Calculated properties

compound & system & theory & remark & result \\
\hline
2H-WSe2 (P63/mmc) with Br on 1% of the Se sites (3.2×10²⁰ cm⁻³) & bulk layered crystal, periodic array of neutral dopants, at the undoped r2SCAN+rVV10 lattice, no spin-orbit coupling & TASK on r²SCAN+rVV10 geometries & not checked against measurements; its carriers are neither clearly free nor bound; the conduction band edge is ill-defined & energy shift upon doping of the lowest majority-spin level of the split conduction band minimum -0.093 eV; spectral weight carried by the lowest component of the split majority-spin conduction band edge 62 %; shift of the second-lowest majority-spin component of the split CBM relative to the undoped CBM 0.015 eV; spectral weight of the second-lowest component of the split conduction band edge, spin majority 28 % \\
GaAlAs2 (space group P-4m2) with 6.25% of the As atoms replaced by C (1.4×10²¹ cm⁻³) & ordered alloy, neutral dopants in a periodic supercell, undoped r2SCAN lattice parameters, without SOC & r2SCAN & not checked against measurements & doping-induced energy shift of the bottom level of the split CB edge manifold -0.062 eV; unfolding weight of the lowest-energy CBM sublevel 47 %; conduction band edge shift ΔEc on doping (second-lowest split level) 0.098 eV; CB-edge spectral weight in the 2nd-lowest split level 49 % \\
2H-MoS2:Cl (P63/mmc, [Cl] = 3.7×10²⁰ cm⁻³, 1% of S sites) & bulk layered crystal, periodic neutral dopants, undoped r2SCAN+rVV10 lattice, site symmetry m, no SOC & TASK on r²SCAN+rVV10 geometries & not checked against measurements; another form is close in energy, and other methods may prefer it; the conduction band edge is ill-defined & energy shift upon doping of the lowest majority-spin level of the split conduction band minimum -0.077 eV; spectral weight carried by the lowest component of the split majority-spin conduction band edge 21 %; shift of the second-lowest majority-spin component of the split CBM relative to the undoped CBM -0.003 eV; spectral weight of the second-lowest component of the split conduction band edge, spin majority 63 %; majority-spin doping-induced shift of the third-lowest split conduction band edge level 0.145 eV; majority-spin spectral weight of the third-lowest split conduction-band-edge level 8 % \\
S-substituted AlSb (F-43m, 1.56% S occupancy on the Sb site, 2.7×10²⁰ cm⁻³) & periodically repeated neutral impurity, at the pure host's r2SCAN+rVV10 lattice constants, SOC not included & TASK on r²SCAN geometries & not checked against measurements; its carriers are neither clearly free nor bound; the conduction band edge is ill-defined & doping-induced energy shift of the bottom level of the split CB edge manifold -0.144 eV; unfolding weight of the lowest-energy CBM sublevel 38 %; conduction band edge shift ΔEc on doping (second-lowest split level) 0.040 eV; CB-edge spectral weight in the 2nd-lowest split level 57 % \\
4H-SiC:Ti (P63mc, [Ti] = 1.3×10²¹ cm⁻³, 2.78% of Si sites) & charge-neutral periodic doping, quasicubic site bonded to 4 carbon atoms, cell fixed to the undoped r2SCAN lattice, dopant site symmetry 3m, no spin-orbit interaction & TASK on r²SCAN geometries & not checked against measurements; another form is close in energy, and other methods may prefer it & doping-induced energy shift of the bottom level of the split CB edge manifold -0.203 eV; unfolding weight of the lowest-energy CBM sublevel 55 %; conduction band edge shift ΔEc on doping (second-lowest split level) 0.085 eV; CB-edge spectral weight in the 2nd-lowest split level 11 %; ΔE on doping (3rd-lowest sublevel of the split CB edge) 0.216 eV; spectral weight of the third-lowest level into which the conduction band edge splits 25 % \\
MgZnO2 (Pmc2₁) with 3.12% Sn on the Zn site, 6.6×10²⁰ Sn atoms/cm³ & ordered alloy, neutral dopants in a periodic supercell, undoped r2SCAN lattice parameters, without SOC & r2SCAN & not checked against measurements; the conduction band edge is ill-defined & doping-induced energy shift of the bottom level of the split CB edge manifold -0.943 eV; unfolding weight of the lowest-energy CBM sublevel 34 %; conduction band edge shift ΔEc on doping (second-lowest split level) 0.350 eV; CB-edge spectral weight in the 2nd-lowest split level 65 % \\
InGaZnO4 (R3m) with Pb on 25% of the Ga sites (3.1×10²¹ cm⁻³) & crystal with Ga and Zn in separate layers, periodic array of neutral dopants, at the undoped r2SCAN lattice, no spin-orbit coupling & LAK on r²SCAN geometries & not checked against measurements; its carriers are neither clearly free nor bound; the conduction band edge is ill-defined & energy shift upon doping of the lowest majority-spin level of the split conduction band minimum -1.212 eV; spectral weight carried by the lowest component of the split majority-spin conduction band edge 69 %; shift of the second-lowest majority-spin component of the split CBM relative to the undoped CBM 1.352 eV; spectral weight of the second-lowest component of the split conduction band edge, spin majority 28 % \\
4H-SiC (space group P6₃mc) with 0.781% of the Si atoms replaced by N (3.8×10²⁰ cm⁻³) & dopants: neutral and periodic, site: quasi-cubic, neighbors: 4 C, lattice: undoped r2SCAN, site symmetry: m, SOC: off & r2SCAN & not checked against measurements; another form is close in energy, and other methods may prefer it & energy shift upon doping of the lowest majority-spin level of the split conduction band minimum -0.052 eV; spectral weight carried by the lowest component of the split majority-spin conduction band edge 27 %; shift of the second-lowest majority-spin component of the split CBM relative to the undoped CBM 0.019 eV; spectral weight of the second-lowest component of the split conduction band edge, spin majority 65 % \\
4H-SiC:Mg (P63mc, [Mg] = 1.3×10²¹ cm⁻³, 2.78% of C sites) & periodic array of neutral dopants, site beside 4 Si (quasi-cubic), at the undoped r2SCAN lattice, site symmetry 1, no spin-orbit coupling & LAK on r²SCAN geometries & not checked against measurements; another form is close in energy, and other methods may prefer it & doping-induced energy shift of the bottom level of the split CB edge manifold -1.192 eV; unfolding weight of the lowest-energy CBM sublevel 13 %; conduction band edge shift ΔEc on doping (second-lowest split level) 0.002 eV; CB-edge spectral weight in the 2nd-lowest split level 53 %; ΔE on doping (3rd-lowest sublevel of the split CB edge) 0.382 eV; spectral weight of the third-lowest level into which the conduction band edge splits 21 % \\
N-doped ZnTe (F-43m, 6.25% of Te sites substituted, 1.1×10²¹ cm⁻³) & periodically repeated neutral impurity, at the pure host's r2SCAN+rVV10 lattice constants, SOC not included & LAK on r²SCAN geometries & not checked against measurements & doping-induced energy shift of the bottom level of the split CB edge manifold -0.636 eV; unfolding weight of the lowest-energy CBM sublevel 71 %; conduction band edge shift ΔEc on doping (second-lowest split level) 0.806 eV; CB-edge spectral weight in the 2nd-lowest split level 15 %; ΔE on doping (3rd-lowest sublevel of the split CB edge) 1.204 eV; spectral weight of the third-lowest level into which the conduction band edge splits 10 % \\
ZnTe (F-43m) with Cl on 6.25% of the Te sites (1.1×10²¹ cm⁻³) & periodic array of neutral dopants, at the undoped r2SCAN+rVV10 lattice, no spin-orbit coupling & r2SCAN & not checked against measurements & doping-induced energy shift of the bottom level of the split CB edge manifold -0.398 eV; unfolding weight of the lowest-energy CBM sublevel 83 %; conduction band edge shift ΔEc on doping (second-lowest split level) 0.635 eV; CB-edge spectral weight in the 2nd-lowest split level 11 % \\
4H-SiC (space group P6₃mc) with 1.56% of the C atoms replaced by Cd (7.6×10²⁰ cm⁻³) & periodically repeated neutral dopants, h site coordinated by 4 Si, r2SCAN lattice constants of the pristine host, site symmetry 3m, no SOC & HSE06 on r²SCAN geometries & not checked against measurements & minority-spin energy shift of the lowest split CBM component (doped minus undoped) 0.008 eV; spectral weight (SW) of the lowest-energy minority-spin level arising from CBM splitting 19 %; doping-induced shift of the second-lowest level of the split conduction band edge (minority spin) 0.078 eV; CBM spectral weight in the second lowest of its split levels (minority spin) 63 % \\
In-substituted CdTe (F-43m, 3.12% In occupancy on the Cd site, 4.5×10²⁰ cm⁻³) & periodically repeated neutral impurity, at the pure host's r2SCAN+rVV10 lattice constants, SOC not included & r2SCAN & not checked against measurements; its carriers are neither clearly free nor bound; the conduction band edge is ill-defined & energy shift upon doping of the lowest majority-spin level of the split conduction band minimum -0.179 eV; spectral weight carried by the lowest component of the split majority-spin conduction band edge 81 %; shift of the second-lowest majority-spin component of the split CBM relative to the undoped CBM 0.434 eV; spectral weight of the second-lowest component of the split conduction band edge, spin majority 18 % \\
γ-InSe (R3m) doped with Ge on 6.25% of the In sites (1.1×10²¹ cm⁻³) & 3D bulk layered phase, charge-neutral ordered dopants, site bonded to 3 Se and 1 In, upper half of its layer along z, undoped r2SCAN+rVV10 cell, 3m dopant site, no spin-orbit & LAK on r²SCAN+rVV10 geometries & not checked against measurements; another form is close in energy, and other methods may prefer it; its carriers are neither clearly free nor bound; the conduction band edge is ill-defined & minority-spin energy shift of the lowest split CBM component (doped minus undoped) -0.603 eV; spectral weight (SW) of the lowest-energy minority-spin level arising from CBM splitting 36 %; doping-induced shift of the second-lowest level of the split conduction band edge (minority spin) 0.174 eV; CBM spectral weight in the second lowest of its split levels (minority spin) 59 % \\
Te-doped BAs (F-43m, 3.12% of As sites substituted, 1.1×10²¹ cm⁻³) & non-SOC calculation, ordered array of neutral impurities, host at its undoped r2SCAN lattice constants & LAK on r²SCAN geometries & not checked against measurements & doping-induced energy shift of the bottom level of the split CB edge manifold -0.123 eV; unfolding weight of the lowest-energy CBM sublevel 74 %; conduction band edge shift ΔEc on doping (second-lowest split level) -0.041 eV; CB-edge spectral weight in the 2nd-lowest split level 25 % \\
β-Ga2O3 (C2/m) with 4.17% As occupancy of the Ga sublattice (N_As = 1.6×10²¹ cm⁻³) & r2SCAN cell dimensions of the dopant-free crystal, periodic neutral dopants on 6-coordinate sites with O ligands, local point group m, spin-orbit effects excluded & HSE06 on r²SCAN geometries & not checked against measurements; another form is close in energy, and other methods may prefer it; the conduction band edge is ill-defined & doping-induced energy shift of the bottom level of the split CB edge manifold -2.444 eV; unfolding weight of the lowest-energy CBM sublevel 19 %; conduction band edge shift ΔEc on doping (second-lowest split level) 0.359 eV; CB-edge spectral weight in the 2nd-lowest split level 79 % \\